Simulation summary

Within RPBE//rev-vdW-DF2, Cp2MoH2(ads) → CpMoH2(ads) + Cp(ads) on Mo(110) with 11.4 O/nm² preadsorbed (lateral cell area: 1.75 nm²) (remark: the layer has a lower arrangement that the search missed; the barrier may be far too high, as the path may not begin at the reactant's lowest pose; the saddle has no imaginary mode on a rigid slab; the layer rearranges into a higher form than its reference, and a lower one may exist; the clean surface was searched harder than the layer) is found to have a difference in gas-referenced transition-state energy between the covered and clean surfaces (covered − clean) of 3.26 eV.